DFT results

We ran ωB97M-V//r²SCAN+rVV10 on octamethylcyclotetrasiloxane adsorbed on α-cristobalite SiO2(101) with 4.9 single silanols per nm² (intact molecule, surface coverage 0.61 nm^-2) (remark: the same calculation in r2SCAN+rVV10 missed its lab check) and found that its binding energy to the surface (negative if bound) is -1.13 eV. We ran HSE06-D3//r²SCAN+rVV10 on CF3 adsorbed on fluorinated α-Al2O3(0001), with 15.3 bridging F per nm² (coverage 0.73 per nm², intact) (remark: not checked against measurements) and found that its binding energy to the surface (negative if bound) is -0.15 eV. We ran optB88-vdW//rev-vdW-DF2 on H₂* on Mo(111) (remark: the same calculation in rev-vdW-DF2 missed its lab check) and found that its ΔE_ads (negative for stable adsorption) is -0.19 eV. When trisilylamine adsorbed on Si(100)-(2×1), with one NH2 and one H on each dimer, and every NH2 on the same side of the row (coverage 0.85 per nm², intact) is calculated with ωB97M-V//r²SCAN+rVV10 (remark: not checked against measurements), the binding energy to the surface (negative if bound) is -0.66 eV.